Simulation summary

Calculations on the reaction Ni(SMe2)* + 2 Cl* → Ni vacancy + NiCl2(SMe2)(g) at a top Ni atom (originally bonded to 5 Cl) on NiCl2(10-14) (1.44 nm² cell) with rev-vdW-DF2//r2SCAN+rVV10 (remark: not checked against measurements) yield a desorption energy of the etch product of 2.82 eV. With RPBE//r2SCAN+rVV10, we obtain for the reaction AlBr2* + F* → Al vacancy + AlFBr2(g) at a top Al atom (originally bonded to 5 F) on amorphous AlF3 (1.39 nm² cell) (remark: not checked against measurements; one site of one small amorphous model) a desorption energy of the etch product of 1.90 eV. With RPBE//r2SCAN+rVV10, we obtain for the reaction Ga(C2H5)2* + F* → Ga vacancy + GaF(C2H5)2(g) at a top Ga atom (originally bonded to 3 F and 2 O) on fluorinated (010)-oriented beta-phase Ga₂O₃, fluorine areal density 11.6×10¹⁴ cm⁻² (periodic surface cell, 1.37 nm² in area) (remark: not checked against measurements; a state may be metastable; the surface is metastable, as it has a lower form) a desorption energy of the etch product of 1.57 eV. Calculations on the reaction Al(OCH3)2* + F* → Al vacancy + AlF(OCH3)2(g) at a top Al atom (originally bonded to 3 F and 3 O) on fluorinated α-phase Al₂O₃(0001) with 10.2 F per square nanometre (1.37 nm² cell of a rebuilt version of the surface) with rev-vdW-DF2//r2SCAN+rVV10 (remark: not checked against measurements; the starting site has a lower form; the surface has many rebuilt forms, and lower ones may exist) yield a desorption energy of the etch product of 5.68 eV. Calculations on the reaction Zr(CH3)4* → Zr vacancy + Zr(CH3)4(g) at a top Zr atom (originally bonded to 6 F) on β-ZrF₄ (1̄11) surface (periodic surface cell, 1.80 nm² in area) with rev-vdW-DF2//r2SCAN+rVV10 (remark: not checked against measurements) yield a desorption energy of the etch product of 0.48 eV. Calculations on the reaction Hf(acac)3* + Cl* → Hf vacancy + HfCl(acac)3(g) at a top Hf atom (originally bonded to 4 O and 3 Cl) on HfO₂(1̄11) (monoclinic, chlorinated surface, 9.2 Cl/nm²) (periodic surface cell, 1.31 nm² in area) with r2SCAN+rVV10 (remark: not checked against measurements; a state may be metastable; crowded by its periodic images; includes the strain of a crowded layer; may include a rearrangement of the surface) yield a desorption energy of the etch product of 1.95 eV. With rev-vdW-DF2//r2SCAN+rVV10, we obtain for the reaction HfBr* + 3 F* → HfF3Br(g) at the added Hf atom (originally bonded to 6 F) on HfF₄(100) plus one HfF₄ unit (periodic surface cell, 1.52 nm² in area) (remark: not checked against measurements) a desorption energy of the etch product of 1.31 eV. With HSE06-D3(BJ)//r2SCAN+rVV10, we obtain for the reaction Hf(CO)2* + 4 F* → Hf vacancy + HfF4(CO)2(g) at a top Hf atom (originally bonded to already come out onto the surface, 6.3 Å from its site, and has 6 F) on fluorinated monoclinic HfO2(-111), with 18.3 F per nm² (in a rebuilt form of the surface, 1.31 nm² cell) (remark: not checked against measurements; the surface has many rebuilt forms, and lower ones may exist; the surface is metastable, as it has a lower form) a desorption energy of the etch product of 2.73 eV.